Ga₅ScN₆ (space group Cm, No. 8) / r²SCAN+D3(BJ)-ATM / mean electron mass: 0.22 electron masses
Sn₃O₄ (space group P2₁/c, No. 14), uniaxial [001] strain of +2% / rVV10 / energy relative to the unstrained cell: 1.484 meV/atom / uniaxial stress, positive in tension: 1.421 GPa
PtTl₂Cl₆ (space group Fm3̄m, No. 225) / PBEsol / shear modulus (Hill average): 9.44 GPa / Young's modulus (Hill average): 24.47 GPa / elastic constant C11: 29.65 GPa / elastic constant C12: 15.28 GPa / elastic constant C44: 11.33 GPa
PdYAs (space group F4̄3m, No. 216) / PBEsol / hole mass (harmonic mean over directions): 0.103 m_e / shear modulus (Hill average): 40.18 GPa / Young's modulus (Hill average): 107.1 GPa / elastic constant C11: 149.5 GPa / elastic constant C12: 84.82 GPa
TaTiSi2C4 (space group P3m1) / HSE06 / density of states within about 0.2 eV of the Fermi level: 0.221 states/eV per atom
SnRh₃ (space group I4/mmm, No. 139), (100) biaxial strain, ε = -2% / r²SCAN / volume: 15 Å³ per atom
Mg2NbRh4In (space group P4/mmm) / PET-OMat-S (machine-learned potential) / lowest optical phonon at the zone centre (negative if imaginary): 108.9 cm⁻¹
CdVO3 (space group Cmcm) / SOGGA / largest spin moment on one atom: 0.965 μB